Computed values

Formula	Space group	System	Method	Cubic forces at classical thermal displacements percent of harmonic	Four phonon percent of heat carrying phonons scattering	Tunnelling percent of conductivity
MgZrSe₃	P2₁/m	absolute temperature 300 K	r2SCAN+rVV10	19	8	7
Fe3B7O13Cl	R3c	at 600 K	r2SCAN+U	15	8	21
beryllium aluminate (BeAl₂O₄)	Pnma	absolute temperature 600 K	r2SCAN meta-GGA	16	6	11
ScZr₃Sb₂	I4mm	absolute temperature 600 K	r2SCAN meta-GGA	19	10	4
BaNb₄O₆	P4/mmm	absolute temperature 600 K	r2SCAN meta-GGA	20	16	5
MnRhTiS₄	Cm	absolute temperature 300 K	r2SCAN meta-GGA	20	4	9
BiVO(PO4)	P-1	at 600 K	r2SCAN+U	20	12	14
Zr₃Ni₄Sb₂As₂	I4̄2m	absolute temperature 600 K	r2SCAN meta-GGA	19	8	7